Simulation summary

Compound; Symmetry; Functional; Remark; Energy of mixing from Sc2HfInC and Sc2HfAlC in the P4/mmm structure [meV/atom]
Sc4Hf2AlInC2; I4/mmm; DFT-LDA; doubtful: it includes the strain energy of another functional's geometry; 0.496